DFT results

Compound & Functional & Density of states within about 0.4 eV of the Fermi level [states/eV per atom] \\
\hline
A15 Cr$_3$Si & r2SCAN & 0.648 \\